Computed values

With r2SCAN+U+rVV10, we obtain for LiTi2Cl6 (C2) an energy by which FM order is favored over the best competing order of -3 meV per magnetic atom. Calculations on the rubidium iron zinc phosphide RbFeZnP₂ (Cccm) with DFT-r2SCAN yield an energy by which FM order is favored over the best competing order of -415 meV per magnetic atom. Calculations on sodium tetrafluoroferrate(III) (NaFeF₄) (I4₁/a) with r2SCAN+U yield an energy by which FM order is favored over the best competing order of -10 meV per magnetic atom. Calculations on the lithium iron fluoride LiFeF₄ (Cmmm) with r2SCAN+U yield an energy by which FM order is favored over the best competing order of -4.9 meV per magnetic atom. With DFT-r2SCAN, we obtain for Na6CuPd2O6 (Immm) an energy by which FM order is favored over the best competing order of -2 meV per magnetic atom. With DFT-r2SCAN, we obtain for Sr₂Ag(PO₄)₂ (C2/m) an energy by which FM order is favored over the best competing order of -44.8 meV per magnetic atom. With DFT-r2SCAN, we obtain for NaMn2ScO6 (P21/m) an energy by which FM order is favored over the best competing order of -5 meV per magnetic atom. With r2SCAN+rVV10, we obtain for V2(PO4)N (Fdd2) an energy by which FM order is favored over the best competing order of -51 meV per magnetic atom. Calculations on the manganese oxide Mn₅O₈ (C2/m) with DFT-r2SCAN yield an energy by which FM order is favored over the best competing order of -42.4 meV per magnetic atom. With DFT-r2SCAN, we obtain for the thallium manganese sulfide Tl₂MnS₆ (R-3) an energy by which FM order is favored over the best competing order of -71 meV per magnetic atom. Calculations on the barium iron molybdenum oxide Ba₃Fe₄MoO₁₂ (C2) with r2SCAN+U yield an energy by which FM order is favored over the best competing order of -316 meV per magnetic atom. With DFT-r2SCAN, we obtain for the barium iron hafnium oxide Ba₄Fe₃HfO₁₂ (Im-3) an energy by which FM order is favored over the best competing order of 11 meV per magnetic atom. Calculations on the aluminum chromium oxide Al₃CrO₆ (P-1) with r2SCAN+U yield an energy by which FM order is favored over the best competing order of -23.6 meV per magnetic atom. With r2SCAN+rVV10, we obtain for the lithium manganese zinc phosphide LiMn₂Zn₂P₃ (P3m1) an energy by which FM order is favored over the best competing order of -433 meV per magnetic atom. With DFT-r2SCAN, we obtain for the titanium tantalum carbide Ti₇Ta₂C₆ (R-3) (remark: the magnetic order is undecided) an energy by which FM order is favored over the best competing order of 1 meV per magnetic atom. With r2SCAN+U, we obtain for the iron titanium oxide Fe₃TiO₆ (P1) an energy by which FM order is favored over the best competing order of -90.4 meV per magnetic atom. With r2SCAN+U+rVV10, we obtain for NaCrPO₄ (C2/c) an energy by which FM order is favored over the best competing order of -8 meV per magnetic atom. Calculations on the manganese cobalt indium antimonide Mn₂Co₄InSb (P4/mmm) with DFT-r2SCAN yield an energy by which FM order is favored over the best competing order of 78 meV per magnetic atom. Calculations on Cu₃Mn₂O₄F₂ (C2/m) with r2SCAN+rVV10 yield an energy by which FM order is favored over the best competing order of 81.9 meV per magnetic atom. Calculations on NiCoF6 (R-3) with r2SCAN+U yield an energy by which FM order is favored over the best competing order of 12.9 meV per magnetic atom. With DFT-PBE, we obtain for the gadolinium sulfide Gd₃S₅ (P1) an energy by which FM order is favored over the best competing order of -2 meV per magnetic atom. With r2SCAN+U, we obtain for the manganese molybdenum oxide Mn₂MoO₅ (I4₁/amd) an energy by which FM order is favored over the best competing order of -36 meV per magnetic atom. With DFT-r2SCAN, we obtain for the barium silver iron oxide Ba₂AgFeO₄ (P4/mmm) an energy by which FM order is favored over the best competing order of -221 meV per magnetic atom. Calculations on the nickel manganese bromide NiMnBr₄ (P2₁2₁2) with r2SCAN+U+rVV10 yield an energy by which FM order is favored over the best competing order of -47 meV per magnetic atom. Calculations on the nickel manganese selenide NiMnSe₂ (Pmma) with r2SCAN+rVV10 yield an energy by which FM order is favored over the best competing order of -97 meV per magnetic atom. Calculations on the potassium iron iodide KFeI₄ (P4/nbm) with r2SCAN+rVV10 yield an energy by which FM order is favored over the best competing order of -35 meV per magnetic atom. Calculations on nickel rhodite (NiRh₂O₄) (Imma) with r2SCAN+U yield an energy by which FM order is favored over the best competing order of -5 meV per magnetic atom. With r2SCAN+rVV10, we obtain for the potassium barium chromium chloride K₂BaCrCl₆ (P-1) an energy by which FM order is favored over the best competing order of -6 meV per magnetic atom. With DFT-r2SCAN, we obtain for Mn₂SnSe₃S (Amm2) an energy by which FM order is favored over the best competing order of -77 meV per magnetic atom. With r2SCAN+rVV10, we obtain for the palladium ruthenium fluoride PdRuF₆ (R-3) an energy by which FM order is favored over the best competing order of -42 meV per magnetic atom. Calculations on the cesium technetium chloride CsTcCl₆ (R-3) with r2SCAN+rVV10 yield an energy by which FM order is favored over the best competing order of 33 meV per magnetic atom. With r2SCAN+U, we obtain for the aluminum vanadium oxide Al₃VO₆ (P-1) an energy by which FM order is favored over the best competing order of -18 meV per magnetic atom.